Computed values

[linear response in r²SCAN] CaGaN [P4/nmm, tetragonal]: EPC constant λ = 0.29
[linear response in r²SCAN] CaNi4In6 [I-42m, tetragonal]: EPC constant λ = 0.30
[linear response in r²SCAN] Pr4Ge2I3 [P-3m1, trigonal]: EPC constant λ = 0.24
[linear response in r²SCAN] Sc5O6 [C2/m, monoclinic], spin-orbit: if heavy: EPC constant λ = 0.39
[linear response in r²SCAN] Zr2InC MAX phase: EPC constant λ = 0.18
[linear response in r²SCAN] TmP [Fm-3m]: EPC constant λ = 0.10
[linear response in r²SCAN] TiNb2C2 [R-3m], spin-orbit: if heavy: EPC constant λ = 0.22
[linear response in r²SCAN] ZnTi6N4 [Cmcm, orthorhombic]: EPC constant λ = 0.40
[linear response in r²SCAN] NiGa5 [I4/mcm, tetragonal]: EPC constant λ = 0.33
[linear response in r²SCAN] Ti5C4N [R-3m]: EPC constant λ = 0.39
[linear response in r²SCAN] Y2Nb2C3 [C2/m, monoclinic]: EPC constant λ = 0.38
[linear response in r²SCAN] Lu3P2Se [P-3m1]: EPC constant λ = 0.17
[linear response in r²SCAN] In3SnO6 [R-3]: EPC constant λ = 0.25
[linear response in r²SCAN] Pt2CuAl [P4/mmm, tetragonal]: EPC constant λ = 0.17
[linear response in PBEsol] Lu2NS [P63/mmc, hexagonal]: EPC constant λ = 0.35
[linear response in r²SCAN] Hf2Si [I4/mcm]: EPC constant λ = 0.25
[linear response in r²SCAN] Ta3Si2 [P4/mbm, tetragonal]: EPC constant λ = 0.68
[linear response in r²SCAN] V6C2N [P-31m, trigonal]: EPC constant λ = 0.38
[linear response in r²SCAN] Mo3B4 [Immm, orthorhombic]: EPC constant λ = 0.85
[linear response in r²SCAN] HoCoGe3 [I4mm, tetragonal]: EPC constant λ = 0.31
[linear response in r²SCAN] Hf4TiC5 [I4/m]: EPC constant λ = 0.22
[linear response in r²SCAN] MgZr5In3 [P63/mcm, hexagonal]: EPC constant λ = 0.51
[linear response in r²SCAN] Ti4WC5 [C2/m]: EPC constant λ = 0.49
[linear response in r²SCAN] ThNbC2 [R-3m, rhombohedral]: EPC constant λ = 0.82
[linear response in PBEsol] Zr4TaC4 [I4/m]: EPC constant λ = 0.54
[linear response in r²SCAN] LaZnAl3 [I4mm, tetragonal]: EPC constant λ = 0.25
[linear response in PBEsol] Nb3MoSe8 [Pm, monoclinic]: EPC constant λ = 1.25
[linear response in r²SCAN] rock-salt YAs [Fm-3m]: EPC constant λ = 0.09
[linear response in PBEsol] MnP-type palladium monogermanide: EPC constant λ = 0.297
[linear response in r²SCAN] Hf3ZrN4 [P-6m2]: EPC constant λ = 0.143
[linear response in r²SCAN] Zr4MoC4 [I4/m, tetragonal]: EPC constant λ = 0.48
[linear response in PBEsol] InSb2Te4 [R-3m]: EPC constant λ = 0.91